formula	symmetry	case	method	length of the most stretched Mg–F bond at 17.5% shear strain [Å]	length of the most stretched Mg–F bond at 21% shear strain [Å]	length of the most stretched Mg–F bond at 24.5% shear strain [Å]	length of the most stretched Mg–F bond at 28% shear strain [Å]	length of the most stretched Mg–F bond at 31.5% shear strain [Å]	length of the most stretched Mg–F bond at 33.2% shear strain [Å]
MgF2	P42/mnm	rutile-type structure, in shear on (001) along [010], other stresses relaxed	r²SCAN	1.988	1.996	2.007	2.024	2.047	2.071